DFT results

orthorhombic intermetallic Ta6Mo5Fe [Immm], (123) slab by r2SCAN → work function 4.63 eV
NbCoSi [Pnma] by r2SCAN → volume 13.2 Å³/atom
Heusler AlCu2Sc by r2SCAN → shear modulus 57 GPa, Young's modulus 147 GPa
CaTh4Pd15 [P4/mmm] by the RPA on the volume (on r²SCAN's orbitals) → volume by the RPA 18.05 Å³ per atom
perovskite LaO3Rh by HSE06 → calculated least direct gap 2.14 eV, calculated band gap with spin-orbit coupling 2.12 eV; vs lab value: band gap 1.6 eV, band gap 1.6 eV (perovskite, approximate value)
α-cristobalite O2Si by diffusion Monte Carlo on cohesion (with LDA's fixed nodes) → cohesive energy by diffusion Monte Carlo 6.50 eV per atom; vs lab value: cohesive energy 1855.3 kJ/mol, or 6.4095 eV per atom (α-cristobalite, 298 K, enthalpy of atomisation from thermochemical data)
monoclinic lithium iron indium oxide (Li3FeIn2O6) [C2/m] by HSE06 → calculated band gap 3.68 eV
MnGa4 [Pnnm], (100) surface by r2SCAN → surface energy 0.73 J/m2
triclinic copper vanadium oxide (CuV2O6) [P-1] by r²SCAN+U → energy of formation -1.99 eV/atom
trigonal chromium telluride (Cr2Te3) [P-31c] by r2SCAN → energy of formation -0.46 eV/atom
orthorhombic MgO5Se2 [Pbcn], (001) slab by r2SCAN → ionization energy 6.25 eV
monoclinic zirconium niobium carbide (Zr2Nb2C3) [C2/m], (31-1) slab by r2SCAN → surface energy 2.03 J/m2
trigonal CF2O3S2 [P3_121], (20-21) slab by r²SCAN+D4 → surface energy 0.14 J/m2
tetragonal vanadium telluride (V3Te2) [I4/mmm] by r2SCAN → density 6.46 g/cm³, energy above competing phases 248 meV/atom, cohesive energy 3.97 eV/atom, states at Fermi level 0.52 per eV per atom
Mn2Ga3 [P-3m1], (10-10) surface by r2SCAN → surface energy 1.22 J/m2
Th3As2N2 [R-3m] by r2SCAN → calculated least direct gap 1.39 eV
monoclinic AlO9P3 [Cc] by HSE06 → calculated least direct gap 8.08 eV
TiGeSi [Fdd2], double counting: fixed, bands: pbesol, kelvin: 600 by PBEsol+DMFT at 600 K with a fixed double counting, paramagnetic → paramagnet's gap by DMFT 0.0 eV, mass enhancement by DMFT 1.12, electronic heat capacity coefficient γ by DMFT, per formula unit 3.1 mJ/(mol K²), paramagnet's largest lasting local moment along one axis by DMFT 0.09 μB, largest instantaneous local moment along one axis by DMFT 1.64 μB
cubic O20Sb12Ti [I23], (310) slab by r2SCAN → surface energy 0.33 J/m2
PbCdF6 [R-3] by r2SCAN → density 5.76 g/cm³, energy above competing phases -21 meV/atom, cohesive energy 3.39 eV/atom
Ti6MnRu5 [Immm], (323) surface, no spin by r2SCAN → surface energy 3.05 J/m2
rhombohedral indium chromium fluoride (In3CrF6) [R-3] by r²SCAN+U (remark: the magnetic order is undecided) → net moment 0.30 μB/atom
rhombohedral scandium iodide (ScI3) [R-3] by r²SCAN+rVV10 → bulk modulus 14 GPa
C49 Si2Ti [Cmcm], (021) slab by r2SCAN → surface energy 1.63 J/m2
orthorhombic ordered InAs0.25P0.75 [Amm2] by r2SCAN → shear modulus 33 GPa, Young's modulus 84 GPa
tetragonal Ag2CdSiTe4 [I-42m] by HSE06 → net moment 0.00 μB/atom
monoclinic calcium iron palladium oxide (Ca2FePdO6) [P2_1/c], double counting: following, kelvin: 600 by r²SCAN+DMFT at 600 K → magnetic ions' share of the states at the poorer edge of the gap by DMFT, taken as 0 if there is no gap or a wide band sets it 0.00 %
monoclinic Cu3Ga3Se2Te4 [C2] by r²SCAN+rVV10 → bulk modulus 62 GPa
trigonal Cl2Sr2Te [P-3m1] by r2SCAN → net moment 0.00 μB/atom
Zr2CdZn2 [I4/mmm] by r2SCAN (remark: the magnetic order is undecided) → net moment 0.00 μB/atom
tetragonal intermetallic Zr4Ir [P-42_1c] by r2SCAN → energy of formation -0.27 eV/atom
monoclinic iron indium oxide (Fe2InO4) [C2/m] by r2SCAN → volume 11.8 Å³/atom